TaN (space group P-62m), dissolved Mn, rich limits set by the pure elements or spontaneous vacancies, ignoring other compounds
functional: RPBE on r2SCAN geometries
remark: the same calculation in r2SCAN missed its lab check; may not be converged with the cell's size; this route is in doubt
equilibrium activation energy of diffusion by Ta vacancies, from its most stable site (Ta-rich): 6.34 eV
equilibrium activation energy of diffusion by Ta vacancies, from its most stable site (N-rich): 4.37 eV